DFT (PBEsol) predicts that Al_Si in MoGeSi (I4mm) (sublattice concentration 1/9) (remark: doubtful) has a density of states within about 0.4 eV of the Fermi energy of 0.203 states/eV per atom.

PBE+D3(BJ) predicts that Sn2Pt2S2SbSe5 (Cm) (dopants far apart) has a minimum Sb–Sb separation of 6.181 Å.

HSE06 hybrid DFT gives an atomically thin sheet of B4C2TeSe (remark: doubtful) an E_vac − E_F of 2.9 eV.

DFT-LDA predicts that neutral Ga_i in ordered GaP0.25As0.75 (R3m) (32 atoms per supercell, pure elements as reference) (remark: doubtful: it includes the strain energy of another functional's geometry) has a formation enthalpy of 2.8 eV.

r2SCAN meta-GGA gives Cd_Pd (4-fold site) in Pd2Si (palladium silicide) (Pnma) (sublattice concentration 1/16) a lattice parameter a of 6.401 Å, a unit-cell edge length b of 3.686 Å, a cell parameter along the c axis of 7.384 Å, an average nearest-neighbor distance at the 4-coordinate dopant site of 2.611 Å and a ΔV/V (per-atom volumes) of 2.206 %.

GFN1-xTB (tight binding) predicts that Si3C (Imm2) has a bulk modulus B_0 of 130 GPa.

DFT (PBE) gives a neutral Cd interstitial in Cd3S2Se (P3m1) (24-atom cell) (remark: doubtful) a net μ_spin per cell of 0.186 μ_B and a largest single-site spin moment (m_max) of 0.036 μ_B.

DFT (PBE) predicts that Hf_Zr (site 2 of 2) in ordered Zr1.5Ti0.5N (Amm2) (sublattice concentration 1/12) has a density of states within about 0.4 eV of the Fermi energy of 0.532 states/eV per atom.